Calculated properties

r2SCAN+rVV10 gives C19H13N (P-1) a computed smallest direct gap of 2.71 eV.
DFT-HSE06 gives Sr$_2$FeTeO$_6$ (#2) a computed smallest direct gap of 2.14 eV and a computed band gap with SOC of 1.96 eV.
DFT-HSE06 gives UCa₂Cs₃S₆ (C2/m, monoclinic) a computed smallest direct gap of 2.99 eV.
DFT-HSE06 predicts that Rb6BrCl5 (C2/m) has a computed smallest direct gap of 6.03 eV, a computed band gap with SOC of 5.91 eV and a computed min. direct gap (incl. SOC) of 5.91 eV.
DFT-HSE06 predicts that Cs$_2$CaBr$_3$Cl (#71) has a computed smallest direct gap of 5.88 eV and a computed band gap with SOC of 5.73 eV.
r2SCAN+U gives AgCuCrF$_6$ (silver copper chromium fluoride) (#15) a computed smallest direct gap of 0.90 eV.
DFT-HSE06 gives KGe$_3$AsP$_2$ (#26) a computed smallest direct gap of 1.93 eV and a computed band gap with SOC of 1.62 eV.
DFT-HSE06 gives Hf$_2$Pt$_2$InSb (hafnium platinum indium antimonide) (#122) a computed smallest direct gap of 1.18 eV, a computed band gap with SOC of 1.10 eV and a computed min. direct gap (incl. SOC) of 1.10 eV.
DFT-HSE06 predicts that Li$_4$Ni$_5$O$_{10}$ (lithium nickel oxide) (#2) has a computed smallest direct gap of 2.22 eV.
DFT-HSE06 predicts that K2ZrAs2O6 (P-3m1) has a computed smallest direct gap of 5.05 eV and a computed band gap with SOC of 4.71 eV.
DFT-r2SCAN predicts that Gd2Ge2O7 (P1) has a computed smallest direct gap of 4.50 eV.
DFT-HSE06 predicts that La6TiGe2S14 (P3) has a computed smallest direct gap of 1.43 eV.